crystal & symmetry & case & method & remark & isotropic component of the ¹⁷⁷Hf hyperfine tensor [MHz] & dipolar ¹⁷⁷Hf hyperfine coupling constant T (A∥ = a$_{iso}$ + 2T) [MHz] \\
\hline
HfO2 & Pca21 & Ta on Hf's site, charge -1, spin 1, about C1 symmetry, nucleus: Hf with 7 O at 2.05 to 2.26 Å, 3.51 Å from the atom with the most spin & r²SCAN on HSE06 geometries & hardly checked against measurements for such a metal; the electron may be partly the host's own; the isotropic part lacks core polarization & 4.81 & 0.20 \\
ordered Hf$_{0.5}$Zr$_{0.5}$O$_2$ & Pc, monoclinic & V$_\text{O}$–Ta$_\text{Hf}$ center, polar orthorhombic phase, Hf and Zr in alternate (001) planes, charge 0, spin 1/2, on the O site with 2 Hf and 2 Zr at a mean 2.19 Å, about C1 symmetry, nucleus: Hf with 6 O at 2.02 to 2.23 Å, 3.52 Å from the atom with the most spin & DD-PBE0 on HSE06 geometries & hardly checked against measurements for such a metal; the isotropic part lacks core polarization & -6.83 & 0.57 \\